## amorphous In-Ga-Zn oxide (In:Ga:Zn = 2:1:2), 14 non-hydroxyl O atoms (those within 4 Å of the defect) at interstitial H (charge -1; as a hydroxyl; nearest metals Zn at 2.3 Å, Zn at 2.4 Å, In at 2.4 Å, Zn at 2.5 Å and Ga at 3.3 Å)
r2SCAN meta-GGA results
remark: not checked against measurements; a learned potential made the glass; it may ionize in a larger cell; metals trap two of the electrons, and in HSE06 such forms are almost never as stable as charge +1; without the cell's charged background, about 0.2 eV higher per unit of positive charge
mean O 1s ΔBE (initial state, same atoms, defective minus defect-free): -0.08 eV

## amorphous In-Ga-Zn oxide (In:Ga:Zn = 3:1:1), 16 non-hydroxyl O atoms (those within 4 Å of the defect) at an O vacancy holding two H (charge +2; as one H on metal and a hydroxyl; the missing O was bonded to 1 In and 2 Ga; nearest metals Ga at 1.9 Å, Ga at 2.2 Å, In at 2.8 Å, In at 3.4 Å and In at 3.5 Å)
r2SCAN meta-GGA results
remark: not checked against measurements; a learned potential made the glass; without the cell's charged background, about 0.2 eV higher per unit of positive charge
mean O 1s ΔBE (initial state, same atoms, defective minus defect-free): 0.19 eV

## a-InGaZnO (In:Ga:Zn = 1:3:6), 13 non-hydroxyl O atoms (those within 4 Å of the defect) at interstitial H (charge +1; as a hydroxyl; nearest metals Zn at 2.4 Å, Zn at 2.4 Å, Zn at 2.6 Å, Ga at 2.8 Å and Zn at 2.8 Å)
r2SCAN meta-GGA results
remark: not checked against measurements; a learned potential made the glass; includes a lasting rearrangement of the glass; without the cell's charged background, about 0.2 eV higher per unit of positive charge
mean O 1s ΔBE (initial state, same atoms, defective minus defect-free): 0.06 eV

## a-Ga-Zn-O (cation ratio Ga:Zn = 1:1), 13 O atoms (those within 4 Å of the defect) at an O vacancy (charge +2; the missing O was bonded to 3 Ga; nearest metals Ga at 1.8 Å, Ga at 1.8 Å, Ga at 2.3 Å, Zn at 3.3 Å and Zn at 3.4 Å)
r2SCAN meta-GGA results
remark: not checked against measurements; a learned potential made the glass; includes a lasting rearrangement of the glass; without the cell's charged background, about 0.2 eV higher per unit of positive charge
mean O 1s ΔBE (initial state, same atoms, defective minus defect-free): 0.19 eV